First-principles data

At the GGA-PBEsol level, a neutral arsenic monovacancy (V_As) (site 3 of 3) in Al6PAs5 [C222, No. 21] (48-atom supercell) (remark: doubtful: the moment doesn't fit the electron count, so bands are partly filled on this k-mesh) shows a net spin moment of the cell of 0.750 μB and a largest spin moment on one atom of 0.046 μB. At the HSE06 hybrid DFT level, WZrMn2O8(010) [Cmmm, No. 65] (3.5-Å-thick slab) (remark: not the ground state) shows a largest spin moment on one atom of 3.494 μB. According to HISS, Mn2WSi(110) [Fm-3m, No. 225] (10.1-Å-thick slab) (remark: doubtful) has a work function of 4.74 eV. At the GGA-PBEsol level, thallium fluoride(010) [Pmmn, No. 59] (8.9-Å-thick slab) shows an electron affinity of 2.77 eV. At the BEEF-vdW level, GaMnGe [P4/nmm, No. 129] shows a density of states within about 0.4 eV of the Fermi level of 0.547 states/eV per atom, a spin polarisation near the Fermi level of 8.22 % and a largest spin moment on one atom of 2.428 μB. Experiment gives it an ordered moment of 1.66 μB (Cu2Sb type, for Mn, M(I) site). At the DFT-LDA level, Ge substituting for Sb (site 2 of 3) in In2Al2PSb3 [P1] (1 in 12) (remark: doubtful: it includes the strain energy of another functional's geometry) shows a substitution energy of 0.67 eV. At the rev-vdW-DF2 level, Pt substituting for Nb (next to 2 Au and 12 Nb) in Nb3Au2 [I4/mmm] (1 in 15) shows a density of states within about 0.4 eV of the Fermi level of 0.722 states/eV per atom. At the HSE06 hybrid DFT level, ScYSe2O6F2 [Pm, No. 6] shows a mean distance from Y to its 7 nearest neighbours of 2.251 Å and a mean distance from Sc to its 7 nearest neighbours of 2.199 Å. According to r2SCAN meta-GGA, substitutional molybdenum on the titanium site (Mo_Ti) in InPt9Ti2 [P4/mmm, No. 123] (1/4 substitution) has a substitution energy of 3.06 eV. According to HSE06 hybrid DFT, BiZnBa2Sb [Cmc21, No. 36] has a volume of 37.6 Å³/atom. At the r2SCAN meta-GGA level, Bi2SrO6 [P-31m, No. 162] shows a computed widest gap near the Fermi level of 1.773 eV and a computed gap between filled and empty levels of 1.773 eV. In the lab, it shows an optical gap of 1.93 eV (diffuse reflectance). According to GGA-PBEsol, a slab model of the (010) surface of CuSr2Ge2 (ca. 9 Å thick, in the ordered crystal's own setting, outermost Sr sites occupied by Ba) has a mean distance to the nearest neighbour of 2.676 Å, a height between the outermost atoms of 7.537 Å and a distance from a replaced site to the nearest atom of the rest of the film of 3.231 Å.